DFT results

Q: What does HSE06@PBE give for In2Si2O7 (C2/m) (-2% biaxial strain in the (001) plane)?
A: The computed bandgap is 4.84 eV.